Q: What does SevenNet-l3i5 (machine-learned potential) give for ordered K0.5Li0.5Ta0.5Nb0.5O3 in R3, No. 146 (1/1 SL) (remark: doubtful: the cell is unstable against strain in DFT)?
A: The elastic tensor component C11 is 125.8 GPa, the elastic tensor component C12 is 21.49 GPa, the elastic tensor component C13 is 21.92 GPa, the elastic tensor component C33 is 165.7 GPa and the elastic tensor component C44 is -121.7 GPa.